First-principles data

Task: estimate the HSE result for Li2Cu3(SeO3)2(SeO4)2 [C2/c].
Answer: calculated VBM–CBM gap 4.2 eV

Task: estimate the r²SCAN result for tetragonal MgTi2Al2 intermetallic [P4/mbm].
Answer: volume 18 Å³ per atom

Q: What does r2SCAN+U+rVV10 give for orthorhombic Rb2NiBr2Cl2 [Cmmm]?
A: The main component Vzz of the EFG tensor at Cl is 10.0 ×10²¹ V/m², the asymmetry parameter η of the Cl EFG tensor is 0.45, the modulus of the chlorine nuclear quadrupole coupling e²Qq/h is 19.8 MHz and the frequency of the uppermost Cl NQR line is 10.2 MHz.

Q: What does HSE give for C4H8Br2CuN2O4 [C2/c]?
A: The calculated VBM–CBM gap is 3.0 eV.

Q: What does r²SCAN give for orthorhombic HfPt6Zn5 intermetallic [Cmmm]?
A: The ħω_p is 5.16 eV, the rms Fermi velocity ⟨v_F²⟩^(1/2) is 8.70 ×10⁵ m/s, the figure of merit ρ0λ is 16.6 ×10⁻¹⁶ Ω m², the lowest plasma frequency ωp is 3.28 eV, the maximum plasma energy ħω_p is 6.78 eV and the ρλ product along the best axis is 9.80 ×10⁻¹⁶ Ω m².

Task: estimate the HSE result for orthorhombic bismuth indium sulfide BiInS [Pnma].
Answer: calculated direct gap Eg^dir 1.29 eV, calculated band gap with SOC 0.56 eV and calculated smallest same-k valence-to-conduction gap with SOC 0.71 eV

Task: estimate the r²SCAN result for tetragonal Sc6Zr2Ti intermetallic [P4_2/mnm].
Answer: ħω_p 1.70 eV, rms Fermi velocity ⟨v_F²⟩^(1/2) 1.52 ×10⁵ m/s, figure of merit ρ0λ 28.6 ×10⁻¹⁶ Ω m², lowest plasma frequency ωp 1.51 eV, maximum plasma energy ħω_p 1.79 eV and ρλ product along the best axis 27.5 ×10⁻¹⁶ Ω m²

Task: estimate the r²SCAN result for cubic WNi4Ir intermetallic [F-43m].
Answer: Bader volume averaged over W sites 13.6 Å³, Bader volume averaged over Ni sites 9.9 Å³ and Bader volume averaged over Ir sites 17.0 Å³